First-principles data

Task: estimate the r²SCAN+rVV10 result for the TaSe2–1L-BiOCl interface.
Answer: vacuum-level shift ΔE_vac upon sheet adsorption -0.019 eV

Task: estimate the r²SCAN+rVV10 result for the 1T-TaSe2–1L-GaS interface.
Answer: vacuum-level shift ΔE_vac upon sheet adsorption -0.086 eV

Q: What does r²SCAN+rVV10 give for the IrTe2–1L-SnO interface?
A: The vacuum-level shift ΔE_vac upon sheet adsorption is -0.565 eV.